Q: What does r2SCAN give for a neutral platinum-on-hafnium antisite defect (Pt$_{Hf}$) (site 1 of 2) in a sheet of Hf$_{3}$PtS$_{8}$ (simulation box of 36 atoms)?
A: The E$_{vac}$ − E$_{VBM}$ is 6.58 eV.

Task: estimate the LAK result for substitutional germanium (Ge$_{Bi}$) in rhombohedral bismuth (R-3m) (sublattice concentration 1/32) (remark: doubtful: it includes the strain energy of another functional's geometry).
Answer: substitutional energy 0.76 eV